Task: estimate the r²SCAN result for boron at a Σ3 (112)[1-10] symmetrical tilt grain boundary in face-centered cubic iridium (interstitial solute, areal density 1.38 nm⁻²).
Answer: nearest-neighbour B–Ir spacing (minimum) 2.08 Å, Bader charge on the boron solute 0.36 e and solute-induced expansion normal to the boundary (relative to the clean boundary) 0.05 Å

Q: What does a collision-limit estimate on r2SCAN-D4//PBE0-D3(BJ) with Lindemann falloff give for the gas-phase reaction Ru(CH2CHCHCH2)(CO)3 → Ru(CH2CHCHCH2)(CO)2 + CO (remark: not checked against measurements)?
A: The log10(k_max / s⁻¹) at 300 °C in 100 Pa N2, with k_max an upper bound on the rate constant is 1.8.

Q: What does r2SCAN-D4/SMD//B3LYP-D4 give for the aqueous reaction H3PO4 + Si(OSiH3)3(OP(O)(OH)2) → Si(OSiH3)2(OP(O)(OH)2)2 + SiH3(OH) (in pure water, 1 M undissociated molecules, continuum solvation only) (remark: checked against only a few measurements)?
A: The G(products) − G(reactants) at 25 °C is -6.6 kJ/mol.

Q: What does rev-vdW-DF2 give for the W(100) slab with a single I-for-W substitution at 3.1 Å depth (remark: this method missed its lab check on pure metals)?
A: The formation energy of substitutional I on the W site relative to HI(g) − 1/2 H2(g) and W(s) is 4.52 eV and the energy change on moving the impurity to this site from an equivalent site 4.6 Å below the surface is -0.63 eV.

Q: What does ωB97M-V//ωB97X-D3(BJ) give for gaseous Mo(CO)(NO) (name: carbonyl(nitrosyl)molybdenum) (remark: a ground state's spin is unsure)?
A: The 2S+1 (ground state) is 2.

Task: estimate the HSE result for SrAu2Si2 (No. 139) (relaxed using the r2SCAN functional).
Answer: average Fermi velocity 10.4 ×10⁵ m/s

Task: estimate the r²SCAN result for ZrO2:Fe (Pca2₁, 6.25% cation-site substitution, 1.56% of O sites vacant for charge balance) (zero stress, single Zr30Fe2O63 SQS, single domain, axis 1 ∥ long axis, axis 3 ∥ P (fluorite reference)) (remark: not checked against measurements).
Answer: C44 73 GPa, C55 66 GPa and C66 102 GPa

Q: What does r2SCAN+rVV10 give for 5L-MoS2 in the AbA/BcB/AbA/BaB/AbA stacking configuration (sites labeled bottom to top, uppercase for anions and lowercase for cations) (remark: not checked against measurements)?
A: The interlayer adhesion energy per interface is 22.24 meV/Å^2, the potential step ΔV (upper minus lower vacuum) is 0.9 mV and the vertical 2D polarization (up is positive) is 0.008 pC/m.

Q: What does HSE06 ΔSCF on r2SCAN+rVV10 geometries give for an O atom (in BCl3HHfO2; bonded to H, B and Hf) of the adsorbed product of the step B-O-H* + HfCl4 → B-O-HfCl3* + HCl (earlier: BCl3 binds at O-H and loses Cl as HCl, then H2O replaces the grafted group's Cl with OH, releasing HCl (twice)) on hydroxylated α-cristobalite SiO2(101) (single silanols, 4.9 OH/nm²) (adsorbate coverage of 0.61 per nm²) (remark: its lab check passed, but had no case like this; the product may have lower forms)?
A: The binding energy E_b of the oxygen 1s level with respect to the vacuum level of the surface without adsorbates (calibrated to one measured line) is 539.49 eV and the XPS chemical shift of O 1s from the substrate component is 1.54 eV.

Task: estimate the HSE result for Sb on Al's site in wurtzite AlN (P63mc) (charge -2) (remark: from a small supercell, whose images affect the defect strongly).
Answer: distance between Sb and its 2 nearest N neighbours 2.12 Å, spring constant along the Sb–N axis for each of the 2 nearest N atoms 10.2 eV/Å², distance between Sb and its 3rd closest N neighbor 2.51 Å, Sb–N stretching force constant for the 3rd nearest N atom 1.6 eV/Å², 4th shortest Sb–N interatomic distance 2.78 Å and bond-stretching force constant k between Sb and its 4th closest N atom 1.9 eV/Å²

Task: estimate the harmonic transition-state theory on r2SCAN+rVV10//rev-vdW-DF2 result for the elementary step CH2C* + * → CHC* + H* on Ru(10-15) (remark: the same calculation in rev-vdW-DF2 missed its lab check on barriers).
Answer: 200 °C forward rate constant, log10(k/s⁻¹) 11.0, 300 °C forward rate constant, log10(k/s⁻¹) 11.4, 400 °C forward rate constant, log10(k/s⁻¹) 11.6 and log10 of the reverse reaction rate per site in s⁻¹ at unit coverages and 300 °C 5.5

Task: estimate the r2SCAN+rVV10 result for the reaction In(C2H5)* + F* + Zn(C2H5)2(g) → In(C2H5)2* + ZnF(C2H5)(g) at a top In atom (originally bonded to 6 F) on InF3(01-12) surface (1.17 nm^2 surface supercell) (remark: not checked against measurements; a state may be metastable).
Answer: reaction energy of the ligand's uptake 0.90 eV

Task: estimate the HSE06 (partly with r2SCAN force constants) + T-matrix and Boltzmann transport result for a zirconium-on-boron substitution (Zr_B) in zinc-blende BP (No. 216) (charge state +1, off-center Zr, free-carrier scattering neglected, defect concentration 1×10²⁰ cm⁻³) (remark: the same calculation in r2SCAN missed its lab check on dopants that give free carriers; from a small supercell, whose images affect the defect strongly).
Answer: mean rate of pure mass-difference scattering of phonons by defects at 1.5 THz 0.26 ns⁻¹, mean rate of pure mass-difference scattering of phonons by defects at 2 THz 0.95 ns⁻¹, mean rate of pure mass-difference scattering of phonons by defects at 3 THz 7.8 ns⁻¹, mean rate of pure mass-difference scattering of phonons by defects at 4 THz 62 ns⁻¹, mean rate of pure mass-difference scattering of phonons by defects at 6 THz 200 ns⁻¹ and mean rate of pure mass-difference scattering of phonons by defects at 8 THz 81 ns⁻¹

Q: What does r2SCAN+rVV10 give for a freestanding (010)-oriented ZrO2 thin film 6 cation layers thick, cut from the ferroelectric orthorhombic Pca2_1 phase (without surface passivation, polar axis along [001]) (remark: not checked against measurements)?
A: The γ_surf (mean of both faces) is 2.09 J m-2, the excess energy over the monoclinic bulk crystal (space group P21/c) is 618.5 meV per cation, the E_rel of the parent crystal (reference: bulk monoclinic P21/c) is 34.8 meV per cation and the size of the vacuum-level shift from one face to the other is 0.00 eV.

Q: What does rev-vdW-DF2 give for the dissociation of adsorbed SiH3SiH2 into adsorbed SiH3 and SiH2 on the Si-terminated C54 TiSi2(111) surface?
A: The TS bond distance of the cleaving Si–Si bond is 2.59 Å, the magnitude of the imaginary vibrational wavenumber at the saddle point, slab kept rigid is 11 cm⁻¹, the net Bader charge of the adsorbate at the transition state is -0.19 e and the change in forward activation energy on including zero-point energy is -0.02 eV.

Task: estimate the transition-state theory on r2SCAN+rVV10 (no better than guessing on published processes) result for the initial uptake of HfCl4 after the inhibitor 1-hexyne (100 Pa; a full layer wherever it stays) on clean W(110) surface versus an a-SiO2 surface with 4.1 OH groups per nm² (precursor pressure of 10 Pa) (remark: this method missed its lab check on sticking probabilities; first steps on ideal surfaces, not a film's selectivity; one patch of a glass that a learned potential made; the limits are for a further step that takes 1 s or no time; the slab has a lower form; this approach missed its lab check on selectivity; uptake on W(110) is rough).
Answer: lower bound on log10 of the ratio of uptake rates, W(110) to SiO2, at 150 °C -31.7, lower bound on log10 of the ratio of uptake rates, W(110) to SiO2, at 250 °C -29.1, lower bound on log10 of the ratio of uptake rates, W(110) to SiO2, at 350 °C -27.2, upper limit of log10(R_W(110)/R_SiO2) for uptake at 150 °C -25.0, upper limit of log10(R_W(110)/R_SiO2) for uptake at 250 °C -21.1 and upper limit of log10(R_W(110)/R_SiO2) for uptake at 350 °C -18.4